Simulation summary

bare Ag(111) substrate, ordered monolayer of the alkyne C20H38 (R-C≡CH → RCC* + ½ H2, R = octadecyl), 4.63 molecules/nm², 1 per cell / optB88-vdW on rev-vdW-DF2 geometries (remark: this kind of calculation missed its lab check; such changes were mostly too negative; noisy by about 0.05 eV) / change in work function on coating: -1.56 eV
monoclinic ZrO2, substitutional scandium impurity at the zirconium site complexed with a substitutional germanium impurity at the zirconium site, charge 0, spin 1/2, about C1 symmetry, nucleus: Zr with 7 O at 2.04 to 2.32 Å, 3.68 Å from the atom with the most spin / r2SCAN on HSE06 geometries (remark: a lower, rearranged state exists) / quadrupole coupling eQVzz/h of ⁹¹Zr: -29.8 MHz / net spin on the atom (in its Voronoi cell): -0.001 electrons
Si2N2O (space group #36), nitrogen antisite on the oxygen site complexed with a substitutional aluminum impurity at the silicon site, ground-state configuration in each charge state / DFT-HSE06 (remark: the supercell may bias an open shell's anisotropy; not checked against measurements) / slope of the formation energy with tensile biaxial strain in the (001) plane (charge 0): -157 meV/% / slope of the formation energy with tensile strain under uniaxial stress along [100] (charge 0): -49 meV/%
α-quartz SiO2 (space group #154), substitutional sulfur impurity at the oxygen site complexed with a substitutional aluminum impurity at the silicon site, charge 0, spin 1/2, about C1 symmetry, nucleus: Al with 3 O at 1.69 to 1.71 Å and 1 S at 2.33 Å, part of the defect, 2.33 Å from the atom with the most spin / DD-PBE0 on HSE06 geometries / quadrupole coupling eQVzz/h of ²⁷Al: 20.5 MHz / net spin on the atom (in its Voronoi cell): -0.006 electrons